First-principles data

compound	space group	case	method	remark	result
ZrTiCu	I4mm	(110) surface, 8.6 Å film	r²SCAN	-	work function 3.86 eV
Ti$_{2}$VIr$_{3}$	No. 123	-	r²SCAN	-	volume 14.5 Å³/atom
La$_{2}$NiS	No. 63	neutral S$_{i}$ defect, 32-atom supercell	GGA-PBEsol	doubtful: it relaxed to a cell whose proportions differ from the given one's by over 8%	density of states within about 0.4 eV of the Fermi level 0.719 states/eV per atom
antiferrodistortive SrTiO$_{3}$	-	C$_{O}$ defect (4-fold site), 1-in-24 replacement	r2SCAN+D3(BJ)	-	net spin moment of the cell 2 μB; largest spin moment on one atom 1.073 μB
CdGa$_{5}$Al$_{5}$O$_{16}$	No. 8	neutral V$_{O}$ defect (site 1 of 12), 27-atom cell, μ$_{i}$ = μ$_{i}$(pure element)	MACE-MPA-0 (machine-learned potential)	-	formation energy 4.35 eV
Sc$_{3}$Pd$_{2}$	No. 148	W$_{Sc}$ defect (10-fold site), 1-in-18 replacement	r²SCAN	-	lattice constant a 8.181 Å; lattice constant c 15.32 Å; mean distance from the doped site to its 10 nearest neighbours 2.978 Å; change in volume per atom -1.444 %
GeTeSe	No. 14	-	LDA	-	calculated band gap 0.17 eV
Pb$_{2}$ScBiO$_{6}$	No. 148	-	GGA-PBEsol	-	mean electronic relative permittivity 6.822; long-wavelength refractive index (mean over directions) 2.612
Fe$_{5}$Ga	No. 65	(1 0 0) surface plane, film 5.9 angstroms in thickness	HSE12	-	magnetic moment 2.47 μB/atom
TaW$_{3}$S$_{7}$Te	No. 156	neutral V$_{S}$ defect (site 7 of 7), 36-atom cell, μ$_{i}$ = μ$_{i}$(pure element)	LDA	doubtful: it includes the strain energy of another functional's geometry	formation energy 3.11 eV
InGa3BNP4	Cm	-	GGA-PBEsol	-	density 4.568 g/cm³; mean distance to the nearest neighbour 2.079 Å; lattice constant a 11.96 Å; lattice constant b 3.636 Å; lattice constant c 9.048 Å; β of the conventional cell 119.2 °
CaZnO$_{2}$	No. 62	Ag$_{Ca}$ defect, 1-in-8 replacement	AM05	doubtful: it includes the strain energy of another functional's geometry	substitution energy 6.87 eV
CaNi$_{3}$Cu$_{2}$	No. 191	Fe$_{Ni}$ defect, 1-in-18 replacement	r²SCAN	-	lattice constant a 4.926 Å; lattice constant c 3.962 Å; mean distance from the doped site to its 8 nearest neighbours 2.444 Å; change in volume per atom 0.839 %
Ir4Co	-	(0001) film, about 11 Å thick ({111} on the underlying cubic axes)	MS1	-	density of states within about 0.2 eV of the Fermi level 1.111 states/eV per atom; spin polarisation near the Fermi level -14.12 %; largest spin moment on one atom 1.731 μB
Cu$_{2}$CdSnTe$_{4}$	No. 121	Sr$_{Cd}$ defect, 1-in-4 replacement	HSE	-	mean distance from the doped site to its 4 nearest neighbours 3.130 Å; change in volume per atom 2.572 %
SrCaNiZn	No. 160	neutral Ca$_{Zn}$ defect, 28-atom supercell	HSE	-	density of states within about 0.4 eV of the Fermi level 0.542 states/eV per atom